Computed values

Compound & Space group & System & Method & Remark & Result \\
\hline
RuNi4Al5 & C2/m, #12 & (100) surface plane, 11.8 Å slab & HISS & - & density of states within about 0.2 eV of the Fermi level 0.261 states/eV per atom \\
Zr3Co2Ga4 & C2/m & (110) surface, 14.9 Å film & DFT-r2SCAN & - & density of states within about 0.2 eV of the Fermi level 0.610 states/eV per atom \\
Ni3Si & I4/mmm & (100) surface, 7.0 Å film & DFT-PBEsol & - & density of states within about 0.2 eV of the Fermi level 1.073 states/eV per atom \\
Co7Ni2 & P-31m, #162 & (11-20) surface plane, 8.5 Å slab & DFT-PBEsol & - & density of states within about 0.2 eV of the Fermi level 1.145 states/eV per atom; spin polarisation near the Fermi level -70.91 %; largest spin moment on one atom 1.876 μB \\
Pt2Cu & I4/mmm & (001) surface, 16.7 Å film & SCAN+rVV10 & - & density of states within about 0.2 eV of the Fermi level 1.317 states/eV per atom \\
MgAg5Ga6 & C2/m & (010) surface, 8.8 Å film & DFT-PBEsol & doubtful & density of states within about 0.2 eV of the Fermi level 0.354 states/eV per atom \\
Y5AuTe4 & - & film, in (001) orientation,, thickness t ≈ 9 Å (ordered-cell indices), Gd substitution at the outermost Y sites & DFT-HSE06 & - & density of states within about 0.2 eV of the Fermi level 0.335 states/eV per atom; spin polarisation near the Fermi level -14.33 %; largest spin moment on one atom 7.240 μB \\
Nb2Mo & I4/mmm, #139 & - & DFT (LDA) & - & density of states within about 0.2 eV of the Fermi level 0.911 states/eV per atom; mean Fermi velocity 5.272 10⁵ m/s \\
AlSb & Cm, #8 & - & DFT-r2SCAN & doubtful & density of states within about 0.2 eV of the Fermi level 0.257 states/eV per atom \\
Ta3TiC3Si & Cm & - & DFT-HSE06 & - & density of states within about 0.2 eV of the Fermi level 0.275 states/eV per atom \\
BaMgAuGa2 & Imm2, #44 & - & MS2 & - & density of states within about 0.2 eV of the Fermi level 0.486 states/eV per atom \\
SrAg2Zn & R3m & (11-20) surface, 9.1 Å film & rev-vdW-DF2 & - & density of states within about 0.2 eV of the Fermi level 0.427 states/eV per atom \\
ScHfIr2 & I4/mmm & (100) surface, 4.4 Å film & BEEF-vdW & - & density of states within about 0.2 eV of the Fermi level 0.636 states/eV per atom \\
HfCuSiAs & P4/nmm, #129 & (100) surface plane, 7.2 Å slab & DFT-r2SCAN & - & density of states within about 0.2 eV of the Fermi level 0.409 states/eV per atom \\
Pt3Pd2Ga & C2/m & (010) surface, 8.4 Å film & DFT-PBEsol & - & density of states within about 0.2 eV of the Fermi level 1.277 states/eV per atom \\
HfAu5 & C2/m, #12 & - & r²SCAN+SOC & - & density of states within about 0.2 eV of the Fermi level 0.420 states/eV per atom \\
Ti4VIr3 & I4/mmm & (100) surface, 8.7 Å film & DFT-PBEsol & - & density of states within about 0.2 eV of the Fermi level 0.857 states/eV per atom; spin polarisation near the Fermi level -3.34 %; largest spin moment on one atom 2.071 μB \\
ZrTi4 & I4/m, #87 & (100) surface plane, 13.1 Å slab & DFT-PBEsol & - & density of states within about 0.2 eV of the Fermi level 1.453 states/eV per atom \\
TaAu5 & C2/m, #12 & (110) surface plane, 8.3 Å slab & DFT-HSE06 & - & density of states within about 0.2 eV of the Fermi level 0.385 states/eV per atom \\
Zr3VSe8 & R-3m, #166 & two-dimensional structure, 1-layer & r²SCAN+D3(BJ) & - & density of states within about 0.2 eV of the Fermi level 0.308 states/eV per atom; spin polarisation near the Fermi level 74.87 %; largest spin moment on one atom 1.496 μB \\
UCu2As2 & P-3m1, #164 & - & PBEsol+SOC & - & density of states within about 0.2 eV of the Fermi level 0.933 states/eV per atom; largest spin moment on one atom 1.702 μB; largest orbital moment on one atom, in size 2.279 μB \\
Cu4Al & - & film, in (110) orientation,, approximately 12 Å thick, {210} in cubic notation, with platinum replacing the outermost copper & optPBE-vdW & - & density of states within about 0.2 eV of the Fermi level 0.324 states/eV per atom \\
YCo4Sn2Ge4 & I-42m, #121 & (100) surface plane, 9.8 Å slab & BEEF-vdW & - & density of states within about 0.2 eV of the Fermi level 0.652 states/eV per atom \\
Hf6MoAl & I4/mmm & (100) surface, 6.8 Å film & DFT-PBEsol & - & density of states within about 0.2 eV of the Fermi level 0.991 states/eV per atom \\